First-principles data

- TaS2, 2D sheet, biaxially strained in plane by +2%: PBEsol lowest zone-centre optic mode frequency (negative when imaginary) 217.4 1/cm